{"formula": "Ce2NbReN6", "sg": "No. 14", "xc": "r2SCAN", "R(450 nm) [%]": 44, "R(550 nm) [%]": 43, "R(633 nm) [%]": 42, "R(650 nm) [%]": 42}
{"formula": "LaPt2Au10", "sg": "No. 69", "xc": "r2SCAN", "R(450 nm) [%]": 54, "R(550 nm) [%]": 56, "R(633 nm) [%]": 58, "R(650 nm) [%]": 59}
{"formula": "YZrSi2", "sg": "No. 26", "xc": "r2SCAN", "R(450 nm) [%]": 44, "R(550 nm) [%]": 44, "R(633 nm) [%]": 47, "R(650 nm) [%]": 48}
{"formula": "Sr2Ag3InGa4", "sg": "No. 115", "xc": "r2SCAN", "R(450 nm) [%]": 48, "R(550 nm) [%]": 60, "R(633 nm) [%]": 66, "R(650 nm) [%]": 67}
{"formula": "La2MgIr4As3", "sg": "No. 115", "xc": "r2SCAN", "R(450 nm) [%]": 47, "R(550 nm) [%]": 46, "R(633 nm) [%]": 46, "R(650 nm) [%]": 46}
{"formula": "Zr6SnSb2", "sg": "No. 189", "xc": "r2SCAN", "R(450 nm) [%]": 36, "R(550 nm) [%]": 49, "R(633 nm) [%]": 65, "R(650 nm) [%]": 66}
{"formula": "PdInGa5", "sg": "No. 123", "xc": "r2SCAN", "R(450 nm) [%]": 85, "R(550 nm) [%]": 85, "R(633 nm) [%]": 85, "R(650 nm) [%]": 85}
{"formula": "Ag3ZnGaAl", "sg": "P21/m", "xc": "r2SCAN", "R(450 nm) [%]": 75, "R(550 nm) [%]": 79, "R(633 nm) [%]": 81, "R(650 nm) [%]": 81}
{"formula": "CoIrGaAl", "sg": "No. 99", "xc": "r2SCAN", "R(450 nm) [%]": 40, "R(550 nm) [%]": 44, "R(633 nm) [%]": 47, "R(650 nm) [%]": 48}
{"formula": "Y3ScZn8", "sg": "No. 160", "xc": "r2SCAN", "R(450 nm) [%]": 38, "R(550 nm) [%]": 60, "R(633 nm) [%]": 65, "R(650 nm) [%]": 66}
{"formula": "AuTi2S4", "sg": "No. 227", "xc": "r2SCAN", "R(450 nm) [%]": 40, "R(550 nm) [%]": 36, "R(633 nm) [%]": 38, "R(650 nm) [%]": 38}
{"formula": "Hf2CrAl3", "sg": "No. 194", "xc": "r2SCAN", "R(450 nm) [%]": 49, "R(550 nm) [%]": 52, "R(633 nm) [%]": 57, "R(650 nm) [%]": 57}
{"formula": "La2Rh3PdSn2", "sg": "P3m1", "xc": "r2SCAN", "R(450 nm) [%]": 48, "R(550 nm) [%]": 50, "R(633 nm) [%]": 52, "R(650 nm) [%]": 52}
{"formula": "Y2Pd3PtSi4", "sg": "P-4m2", "xc": "r2SCAN", "R(450 nm) [%]": 41, "R(550 nm) [%]": 53, "R(633 nm) [%]": 51, "R(650 nm) [%]": 51}
{"formula": "zirconium monotelluride (ZrTe)", "sg": "No. 129", "xc": "r²SCAN+rVV10", "R(450 nm) [%]": 35, "R(550 nm) [%]": 43, "R(633 nm) [%]": 41, "R(650 nm) [%]": 41}
{"formula": "Mg5PtAg4", "sg": "No. 123", "xc": "r2SCAN", "R(450 nm) [%]": 77, "R(550 nm) [%]": 70, "R(633 nm) [%]": 74, "R(650 nm) [%]": 75}
{"formula": "Sn2BiAs", "sg": "No. 166", "xc": "r²SCAN+rVV10", "R(450 nm) [%]": 85, "R(550 nm) [%]": 86, "R(633 nm) [%]": 85, "R(650 nm) [%]": 85}
{"formula": "Ca2RuGa", "sg": "No. 160", "xc": "r²SCAN+rVV10", "R(450 nm) [%]": 60, "R(550 nm) [%]": 60, "R(633 nm) [%]": 57, "R(650 nm) [%]": 57}
{"formula": "MgHfPt2", "sg": "No. 123", "xc": "r2SCAN", "R(450 nm) [%]": 39, "R(550 nm) [%]": 50, "R(633 nm) [%]": 60, "R(650 nm) [%]": 61}
{"formula": "TaVSn", "sg": "No. 107", "xc": "r2SCAN", "R(450 nm) [%]": 51, "R(550 nm) [%]": 53, "R(633 nm) [%]": 54, "R(650 nm) [%]": 55}
{"formula": "Pd6InGe", "sg": "No. 123", "xc": "r2SCAN", "R(450 nm) [%]": 63, "R(550 nm) [%]": 67, "R(633 nm) [%]": 68, "R(650 nm) [%]": 67}
{"formula": "Co4Be3B", "sg": "P4/mmm", "xc": "r2SCAN", "R(450 nm) [%]": 49, "R(550 nm) [%]": 52, "R(633 nm) [%]": 51, "R(650 nm) [%]": 50}
{"formula": "CaMgAg4", "sg": "No. 191", "xc": "r2SCAN", "R(450 nm) [%]": 85, "R(550 nm) [%]": 87, "R(633 nm) [%]": 88, "R(650 nm) [%]": 87}
{"formula": "Ni3Cu", "sg": "No. 44", "xc": "r2SCAN", "R(450 nm) [%]": 61, "R(550 nm) [%]": 67, "R(633 nm) [%]": 69, "R(650 nm) [%]": 70}
{"formula": "SrBi(BO3)2", "sg": "No. 15", "xc": "r2SCAN", "R(450 nm) [%]": 13, "R(550 nm) [%]": 14, "R(633 nm) [%]": 11, "R(650 nm) [%]": 9}
{"formula": "ZrVB2", "sg": "No. 38", "xc": "r2SCAN", "R(450 nm) [%]": 47, "R(550 nm) [%]": 49, "R(633 nm) [%]": 52, "R(650 nm) [%]": 53}
{"formula": "BaPdZn3", "sg": "No. 221", "xc": "r2SCAN", "R(450 nm) [%]": 55, "R(550 nm) [%]": 53, "R(633 nm) [%]": 43, "R(650 nm) [%]": 42}
{"formula": "CuRhO3", "sg": "No. 65", "xc": "r²SCAN+U", "R(450 nm) [%]": 27, "R(550 nm) [%]": 30, "R(633 nm) [%]": 28, "R(650 nm) [%]": 28}
{"formula": "PdCuZn6", "sg": "No. 12", "xc": "r2SCAN", "R(450 nm) [%]": 59, "R(550 nm) [%]": 65, "R(633 nm) [%]": 72, "R(650 nm) [%]": 73}
{"formula": "SrLa3Ir8", "sg": "No. 160", "xc": "r2SCAN", "R(450 nm) [%]": 55, "R(550 nm) [%]": 68, "R(633 nm) [%]": 69, "R(650 nm) [%]": 69}
{"formula": "RhIrGa2", "sg": "No. 123", "xc": "r2SCAN", "R(450 nm) [%]": 48, "R(550 nm) [%]": 47, "R(633 nm) [%]": 47, "R(650 nm) [%]": 46}
{"formula": "Ca3Mg2Au3", "sg": "No. 193", "xc": "r2SCAN", "R(450 nm) [%]": 68, "R(550 nm) [%]": 68, "R(633 nm) [%]": 68, "R(650 nm) [%]": 68}